[r2SCAN with half a core hole] amorphous form of InGaZnO₄, O atom (neighbours Ga at 1.88 Å (which has 4 O), Zn at 1.97 Å (4 O), In at 2.06 Å (4 O); 2.78 Å from the defect) at an O vacancy (charge +2; the missing O was bonded to 3 In and 1 Ga; nearest metals Ga at 2.1 Å, In at 2.3 Å, In at 2.4 Å, In at 2.5 Å and Zn at 3.1 Å), 1 eV smearing, energy calibration from the experimental ZnO peak position (remark: such values missed their lab check; a learned potential made the glass; includes a lasting rearrangement of the glass): photon energy at which the O K-edge absorption cross section first reaches 0.25 Mb = 531.53 eV, centre of gravity of the oxygen K-edge X-ray absorption spectrum over 528–548 eV = 538.80 eV, E_peak (O K-edge XAS, peak 1 of 3) = 535.5 eV, photon energy of O K-edge absorption peak 2 of 3 = 537.6 eV, E_peak (O K-edge absorption, peak 3 of 3) = 547.4 eV